compound	space group	case	method	remark	result
IrCoAl2	P4/mmm, #123	(001) plane strained biaxially by +2%	PET-OMat-S (machine-learned potential)	-	E_strain 11.09 meV atom⁻¹; average in-plane stress (tensile positive) 6.863 GPa
Cu2FeAlO4	P-3m1, #164	(10-10) plane strained biaxially by +2%	DFT (PBEsol)	doubtful	E_strain 8.836 meV atom⁻¹
Ca5P8	C2/m, #12	under biaxial strain of +2% in the (001) plane, other dimensions fixed	SevenNet-0 (machine-learned potential)	-	E_strain 6.562 meV atom⁻¹; average in-plane stress (tensile positive) 2.196 GPa
La2Pd4Al3Si	P-4m2, #115	(100) plane strained biaxially by +1.6%	r2SCAN+SOC	-	E_strain 5.010 meV atom⁻¹; average in-plane stress (tensile positive) 2.701 GPa
SrZnO2	R-3m, #166	(10-10) plane strained biaxially by +2%	MACE-MPA-0 (machine-learned potential)	-	E_strain 6.090 meV atom⁻¹; average in-plane stress (tensile positive) 2.480 GPa
Ca5MgTe5S	Cm, #8	under biaxial strain of +1.5% in the (100) plane, other dimensions fixed	PET-MAD-S 1.6+D3(BJ) (machine-learned potential)	-	E_strain 4.004 meV atom⁻¹; average in-plane stress (tensile positive) 1.429 GPa
CaN6	Fddd, #70	(100) plane strained biaxially by -2.4%	SevenNet-0 (machine-learned potential)	-	E_strain 3.253 meV atom⁻¹; average in-plane stress (tensile positive) -1.575 GPa
Cd2Hg4S3Se3	Cm, #8	(100) plane strained biaxially by -0.8%	N12	-	E_strain 0.608 meV atom⁻¹; average in-plane stress (tensile positive) -0.373 GPa
ordered Hf0.5Zr0.5Se1.75Te0.25	Pm, #6	[100] axis strained uniaxially by +1.5%	r2SCAN+D3(BJ)	-	E_strain 1.892 meV atom⁻¹; tension-positive uniaxial stress 1.595 GPa
NiCr2SnO6	R3, #146	(11-20) plane strained biaxially by -0.75%	rigid-ion Morse (force field)	-	E_strain 1.318 meV atom⁻¹; average in-plane stress (tensile positive) -2.709 GPa
TiGeO4	I-4, #82	(001) plane strained biaxially by -0.75%	MACE-MPA-0+D3(BJ) (machine-learned potential)	-	E_strain 0.152 meV atom⁻¹; average in-plane stress (tensile positive) -0.166 GPa
CsScH2P2O8	P2_1/c, #14	[100] axis strained uniaxially by +1.5%	MACE-MPA-0 (machine-learned potential)	-	E_strain 0.764 meV atom⁻¹; tension-positive uniaxial stress 1.222 GPa
ordered Mg0.5Cd0.5S0.5Se0.5	R3m, #160	[0001] axis strained uniaxially by +0.75%	MACE-MPA-0 (machine-learned potential)	-	E_strain 0.290 meV atom⁻¹; tension-positive uniaxial stress 0.463 GPa
Ir3Co	I4/mmm, #139	[001] axis strained uniaxially by -1%	MACE-MPA-0 (machine-learned potential)	-	E_strain 1.790 meV atom⁻¹; tension-positive uniaxial stress -4.197 GPa
RhCu7	Fm-3m, #225	(001) plane strained biaxially by +2%	GFN1-xTB (tight binding)	-	E_strain 2.130 meV atom⁻¹; average in-plane stress (tensile positive) 1.202 GPa
CaCoNiGe2	I-4m2, #119	under biaxial strain of -3% in the (001) plane, other dimensions fixed	DFT (r2SCAN)	doubtful	E_strain 21.85 meV atom⁻¹; average in-plane stress (tensile positive) -7.596 GPa